First-principles data

Within r2SCAN, a (101̄2)-oriented surface of breithauptite (NiSb) (NSP calculation) is found to have a surface energy of 0.99 J/m².

A (011̄1)-oriented surface of trigonal Be₂ZrC₂ in P3̄m1, #164 was studied in r²SCAN+rVV10, where its surface energy equals 1.69 J/m².

Within r2SCAN, the (010) surface of Cs10Ge4MoS16 in Cm is found to have a surface energy of 0.15 J/m².

The (11-21) surface of LuRu3B2 in P6/mmm was studied in r2SCAN, where its surface energy equals 2.32 J/m².

Within r²SCAN+rVV10, a (102)-oriented surface of tetragonal InRbO₂ in I4̄2d, #122 is found to have a surface energy of 1.06 J/m².

Within r2SCAN, the (131) surface of orthorhombic Mn2B in Fddd is found to have a surface energy of 2.73 J/m².

The (113) surface of Co5AlSi2 in P4/mmm was studied in r2SCAN, where its surface energy equals 2.26 J/m².

Within r²SCAN+rVV10, a (112̄0)-oriented surface of hexagonal Hg₃AsS₄Cl in P6₃mc, #186 is found to have a surface energy of 0.53 J/m².